Calculated properties

Calculations on a vacuum-separated ZrO₂ (011) slab containing 7 cation planes and constructed from the nonpolar orthorhombic structure (space group Pbcn) (pristine surface, indexed using lattice parameters 5.0, 5.6 and 5.2 Å) with r²SCAN+rVV10 (remark: not checked against measurements; the Pbcn crystal isn't quite a minimum; it may have no barrier to the lower form; only metastable) yield a magnitude of the in-plane cation off-centering relative to the anions at the slab center of 0.032 Å and a magnitude of the cation off-centring relative to the anions, perpendicular to the surface, at the centre of the film of 0.000 Å. Calculations on a free-standing (010) film of 6 cation layers cut from polar orthorhombic (Pca21) Hf0.5Zr0.5O2 (polar axis c, Hf and Zr in alternate planes, with 2 × (O added as a peroxide) on each face per 27 Å² cell) with r²SCAN+rVV10 (remark: not checked against measurements) yield a magnitude of the cation off-centring relative to the anions, perpendicular to the surface, at the centre of the film of 0.004 Å.